As measured, GeS2 (amorphous) has a shear modulus of 6.06 GPa (glass, listed for glass transition range) and a Young's modulus of 20 GPa. According to PBE+D3(BJ), germanium(IV) sulfide (GeS2) in Pa-3 has a density of states within about 0.4 eV of the Fermi level of 0.410 states/eV per atom, a shear modulus (Hill average) of 22.61 GPa, a Young's modulus (Hill average) of 62.39 GPa and an energy relative to the I-42d structure of 308.9 meV/atom.

According to PBE+D3(BJ), MoSTe in P3m1 has a density of states within about 0.4 eV of the Fermi level of 0.114 states/eV per atom.

According to optB88-vdW, Ta3WSeTe7 in Pm has a density of states within about 0.4 eV of the Fermi level of 0.601 states/eV per atom.

According to RPBE, Ru11Ni in Pmm2 has a density of states within about 0.4 eV of the Fermi level of 0.981 states/eV per atom.

At the r2SCAN level, intermetallic TiW2NbCo8 in P3m1 shows a density of states within about 0.4 eV of the Fermi level of 1.107 states/eV per atom, a spin polarisation near the Fermi level of -24.32 % and a largest spin moment on one atom of 1.711 μB.

According to PBE, the tantalum tungsten vanadium carbide Ta4WVC6 in P3m1 (-3.6% (0001) biaxial strain, out-of-plane dimension fixed) has a density of states within about 0.4 eV of the Fermi level of 0.353 states/eV per atom, an energy relative to the unstrained cell of 72.66 meV/atom and a mean in-plane stress, positive in tension of -32.17 GPa.

At the PBE level, HfZrN2 in C2/m (+3% uniaxial strain along [100]) shows a density of states within about 0.4 eV of the Fermi level of 0.321 states/eV per atom, an energy relative to the unstrained cell of 10.45 meV/atom and a uniaxial stress, positive in tension of 9.486 GPa.

At the PBE level, the titanium tantalum silicide TiTaSi4 in Pm shows a density of states within about 0.4 eV of the Fermi level of 0.399 states/eV per atom.

At the PBEsol level, IrCS4 in P2_1/c (+1.5% strain along [100], no Poisson relaxation) shows a density of states within about 0.4 eV of the Fermi level of 0.141 states/eV per atom, an energy relative to the unstrained cell of 1.724 meV/atom and a uniaxial stress, positive in tension of 2.152 GPa.

According to r²SCAN+rVV10, the cobalt nickel silicide Co3Ni2Si10 in R-3m (under uniaxial strain of -1% in the [1-100] direction) has a density of states within about 0.4 eV of the Fermi level of 0.210 states/eV per atom.

At the r2SCAN level, FeCoPt2 in Cmmm (+4.5% shear strain between [001] and [010]) shows a density of states within about 0.4 eV of the Fermi level of 0.663 states/eV per atom, a spin polarisation near the Fermi level of -56.66 %, a largest spin moment on one atom of 3.341 μB, an energy relative to the unstrained cell of 9.396 meV/atom and a shear stress of 4.921 GPa.

At the rev-vdW-DF2 level, MgCu2O3 in P4mm (at 12 GPa) (remark: doubtful) shows a density of states within about 0.4 eV of the Fermi level of 0.499 states/eV per atom.

According to r2SCAN, RbYCr2O6 in P4/mmm (spins ferromagnetic) has a density of states within about 0.4 eV of the Fermi level of 0.438 states/eV per atom, a spin polarisation near the Fermi level of 99.18 % and a largest spin moment on one atom of 2.175 μB.

At the r2SCAN level, the hafnium niobium titanium oxide HfNb2TiO8 in Pm shows a density of states within about 0.4 eV of the Fermi level of 0.438 states/eV per atom.

At the WC level, the ruthenium cobalt silicide RuCo3Si8 in Cmmm shows a density of states within about 0.4 eV of the Fermi level of 0.382 states/eV per atom.

At the r2SCAN level, KTe2O6 in Fd-3m shows a density of states within about 0.4 eV of the Fermi level of 0.060 states/eV per atom.

At the r2SCAN level, the iron nickel boride Fe7NiB4 in Amm2 shows a density of states within about 0.4 eV of the Fermi level of 0.470 states/eV per atom, a spin polarisation near the Fermi level of -39.01 % and a largest spin moment on one atom of 2.523 μB.

According to PBEsol, Ta2InSnS4 in P-6m2 (+1.5% uniaxial strain along [0001], other dimensions held) has a density of states within about 0.4 eV of the Fermi level of 0.356 states/eV per atom, an energy relative to the unstrained cell of 2.097 meV/atom and a uniaxial stress, positive in tension of 2.185 GPa.

At the PBE level, Nb2Zr2SrBa3O12 in I4mm (under uniaxial strain of +1% in the [001] direction) shows a density of states within about 0.4 eV of the Fermi level of 0.198 states/eV per atom.

At the BLYP level, ZrTaF6 in I4/mmm shows a density of states within about 0.4 eV of the Fermi level of 0.758 states/eV per atom.

According to PBEsol, the rhodium platinum boride Rh5PtB6 in R32 (+1% (0001) biaxial strain, out-of-plane dimension fixed) has a density of states within about 0.4 eV of the Fermi level of 0.241 states/eV per atom, an energy relative to the unstrained cell of 4.110 meV/atom and a mean in-plane stress, positive in tension of 6.595 GPa.

According to PBEsol, intermetallic TaNbCo4 in R-3m (magnetic moments reversed on every other (11-20) plane) has a density of states within about 0.4 eV of the Fermi level of 1.469 states/eV per atom, a spin polarisation near the Fermi level of -6.27 %, a largest spin moment on one atom of 0.266 μB and an energy relative to the ferromagnetic start of -0.02 meV per Co atom.

At the SCAN level, the tantalum niobium carbide TaNb5C5 in Cm shows a density of states within about 0.4 eV of the Fermi level of 0.333 states/eV per atom.

According to PBE, InLiO in P4222 has a density of states within about 0.4 eV of the Fermi level of 0.303 states/eV per atom.

At the r²SCAN+rVV10 level, W3GeO8 in Pmmm shows a density of states within about 0.4 eV of the Fermi level of 0.377 states/eV per atom.

At the BLYP level, Ti3P-type Ta3Si shows a density of states within about 0.4 eV of the Fermi level of 0.611 states/eV per atom.

At the optB86b-vdW level, intermetallic Ti2TaCo6Al3 in Pmm2 shows a density of states within about 0.4 eV of the Fermi level of 0.750 states/eV per atom, a spin polarisation near the Fermi level of -0.28 % and a largest spin moment on one atom of 0.190 μB.

At the PBE level, Ta5NbC6 in P-6 (at 6 GPa) shows a density of states within about 0.4 eV of the Fermi level of 0.499 states/eV per atom.

At the PBE level, Nb3MoS8 in Cm (+1.2% biaxial strain in the (100) plane) shows a density of states within about 0.4 eV of the Fermi level of 0.521 states/eV per atom.

At the rev-vdW-DF2 level, CdGe2ZnO4 in P4mm (at p = 3 GPa) shows a density of states within about 0.4 eV of the Fermi level of 0.088 states/eV per atom.

At the PBEsol level, the tantalum niobium oxide TaNbO4 in Pmmm (under uniaxial strain of -0.5% in the [010] direction) shows a density of states within about 0.4 eV of the Fermi level of 0.435 states/eV per atom, an energy relative to the unstrained cell of 0.492 meV/atom and a uniaxial stress, positive in tension of -2.326 GPa.

At the PBE+D3(BJ) level, Ti4S6TeSe in Pm shows a density of states within about 0.4 eV of the Fermi level of 0.297 states/eV per atom.